Computed values

- LaMn2Si2 (I4/mmm): r2SCAN+DMFT at 600 K with a fixed double counting paramagnet's power factor at 600 K by DMFT 0.0 μW/(cm K²)
- gamma-nitrogen (N), (001) facet: r2SCAN+rVV10 surface energy 0.0 J/m2
- tetragonal AlRu2Sc (P4/mmm, tetragonal), (001) facet: r2SCAN surface energy 2.2 J/m2
- orthorhombic V2MgO5 (Cmcm, orthorhombic), (100) facet: r2SCAN+rVV10 surface energy 1.2 J/m2
- monoclinic HgCu2PbTe2S2 (C2, monoclinic): r2SCAN+rVV10 density 6.84 g/cm³, energy above competing phases 117 meV/atom, cohesive energy 3.10 eV/atom, states at Fermi level 0.21 per eV per atom
- SrAl2O4 (P21), temperature: 300: Boltzmann equation in PBEsol mean lattice thermal conductivity at 300 K by the Boltzmann equation in PBEsol 2.46 W/(m K), lattice thermal conductivity in its worst direction at 300 K by the Boltzmann equation in PBEsol 2.24 W/(m K), ratio of the best direction's lattice thermal conductivity to the worst's at 300 K by the Boltzmann equation in PBEsol 1.17, mean width of the phonons, as a share of their frequency, at 300 K by the Boltzmann equation in PBEsol 2.51 %, share of the lattice thermal conductivity that is tunnelling between modes at 300 K by the Boltzmann equation in PBEsol 22.73 %
- tetragonal PtPb2O6 (P42/mnm, tetragonal), temperature: 300: HSE06 lattice thermal conductivity along c at 300 K by the Boltzmann equation in HSE06 11.06 W/(m K), rise in the lattice thermal conductivity in HSE06 at 300 K with one isotope of each element 0.22 %
- MgMo2O4 (Fd-3m): r2SCAN magnetic moment 0.0 μB/atom